Simulation summary

Calculations on C15 YIr2 (Fd-3m, cubic) (at the r2SCAN equilibrium geometry) with r²SCAN + SOC + Boltzmann transport with a constant mean free path (remark: not checked against measurements) yield an orbital magnetoresistance with the field perpendicular to the current (three-axis average, field × mean free path = 100 T nm) of 2.3 %, an orbital magnetoresistance with the field perpendicular to the current (three-axis average, field × mean free path = 1000 T nm) of 62 %, a longitudinal orbital MR ratio [ρ(B) − ρ(0)]/ρ(0) at Bℓ = 100 T nm, three-axis mean of 0.65 % and a longitudinal orbital MR ratio [ρ(B) − ρ(0)]/ρ(0) at Bℓ = 1000 T nm, three-axis mean of 11 %.
Calculations on L21 Cu2ZrAl (at the r2SCAN equilibrium geometry) with r²SCAN + Boltzmann transport with a constant mean free path (remark: not checked against measurements) yield an orbital magnetoresistance with the field perpendicular to the current (three-axis average, field × mean free path = 100 T nm) of 0.19 %, an orbital magnetoresistance with the field perpendicular to the current (three-axis average, field × mean free path = 1000 T nm) of 11 %, a longitudinal orbital MR ratio [ρ(B) − ρ(0)]/ρ(0) at Bℓ = 100 T nm, three-axis mean of 0.27 % and a longitudinal orbital MR ratio [ρ(B) − ρ(0)]/ρ(0) at Bℓ = 1000 T nm, three-axis mean of 14 %.